Simulation summary

With r²SCAN, we obtain for a Zn atom (bonded to 4 O and 1 H; to 4 O without the defect; 1.79 Å from the defect) at an O vacancy with one H 2.3 Å away (charge -1; as H on metal; the missing O was bonded to 1 In and 4 Zn; the metals nearest to the vacant site are Zn at 1.5 Å, Zn at 1.7 Å, Zn at 2.0 Å, Zn at 2.4 Å and In at 2.4 Å) in amorphous In-Zn mixed oxide with a molar In-to-Zn ratio of 1:5 (remark: not checked against measurements; a learned potential made the glass; it may ionize in a larger cell; metals trap two of the electrons, and in HSE06 such forms are almost never as stable as charge +1; without the cell's charged background, about 0.2 eV higher per unit of positive charge; with the core hole its sign may differ) an initial-state Zn 1s binding-energy shift (relative to its element's mean in the defect-free film) of -0.18 eV and an initial-state Zn 1s binding-energy shift (relative to the same atom without the defect) of 0.11 eV.
Calculations on a Zn atom (bonded to 4 O; 2.74 Å from the defect) at an O vacancy holding one H (charge +1; as H on metal; the missing O was bonded to 1 In and 3 Zn; nearest metals Zn at 1.7 Å, In at 1.9 Å, Zn at 2.2 Å, Zn at 2.7 Å and In at 3.3 Å) in amorphous In-Zn mixed oxide with a molar In-to-Zn ratio of 1:2 with r²SCAN (remark: not checked against measurements; a learned potential made the glass; without the cell's charged background, about 0.2 eV higher per unit of positive charge; with the core hole its sign may differ) yield an initial-state Zn 1s binding-energy shift (relative to its element's mean in the defect-free film) of 0.13 eV and an initial-state Zn 1s binding-energy shift (relative to the same atom without the defect) of 0.11 eV.
With r²SCAN, we obtain for a Zn atom (bonded to 4 O; 2.42 Å from the defect) at an O vacancy holding one H (charge -1; as H on metal; the missing O was bonded to 2 Ga and 1 Zn; nearest metals Zn at 1.7 Å, Ga at 1.9 Å, Zn at 2.5 Å, Zn at 3.0 Å and Ga at 3.1 Å) in amorphous Ga-Zn oxide (Ga:Zn = 1:1) (remark: not checked against measurements; a learned potential made the glass; metals trap two of the electrons; includes a lasting rearrangement of the glass; without the cell's charged background, about 0.2 eV higher per unit of positive charge; with the core hole its sign may differ) an initial-state Zn 1s binding-energy shift (relative to its element's mean in the defect-free film) of 0.22 eV and an initial-state Zn 1s binding-energy shift (relative to the same atom without the defect) of -0.21 eV.
Calculations on a Zn atom (bonded to 4 O; 2.65 Å from the defect) at an O vacancy (charge +2; the missing O was bonded to 5 Zn; nearest metals Zn at 2.3 Å, Zn at 2.3 Å, Zn at 2.4 Å, Zn at 2.6 Å and Zn at 2.7 Å) in amorphous Ga-Zn mixed oxide with a molar Ga-to-Zn ratio of 1:5 with r²SCAN (remark: not checked against measurements; a learned potential made the glass; includes a lasting rearrangement of the glass; without the cell's charged background, about 0.2 eV higher per unit of positive charge; with the core hole its sign may differ) yield an initial-state Zn 1s binding-energy shift (relative to its element's mean in the defect-free film) of -0.04 eV and an initial-state Zn 1s binding-energy shift (relative to the same atom without the defect) of -0.56 eV.
With r²SCAN, we obtain for a Zn atom (with a share of the trapped electrons; neighbours O at 1.98, 2.01 and 2.10 Å; nearest metal Ga at 2.50 Å; 1.64 Å from the defect) at an O vacancy with one H 2.2 Å away (charge -1; as H on metal; the missing O was bonded to 1 Ga and 2 Zn; the metals nearest to the vacant site are Zn at 1.6 Å, Ga at 1.7 Å, Zn at 1.7 Å, Zn at 2.7 Å and Zn at 3.3 Å) in amorphous InGaZnO4 (remark: not checked against measurements; a learned potential made the glass; it may ionize in a larger cell; metals trap two of the electrons, and in HSE06 such forms are almost never as stable as charge +1; without the cell's charged background, about 0.2 eV higher per unit of positive charge; with the core hole its sign may differ) an initial-state Zn 1s binding-energy shift (relative to its element's mean in the defect-free film) of 0.68 eV and an initial-state Zn 1s binding-energy shift (relative to the same atom without the defect) of 0.81 eV.